Simulation summary

r²SCAN gives orthorhombic SnAg3 in No. 59 (D0a with b < c < a, tensile loading in the [100] direction, remaining five stress components at zero) a Young's modulus E in the linear elastic regime of 68 GPa.
r²SCAN predicts that hexagonal AlTi2C in No. 194 (MAX structure, stretched along [2-1-10] with every other stress component held at zero) has a Young's modulus E in the linear elastic regime of 303 GPa.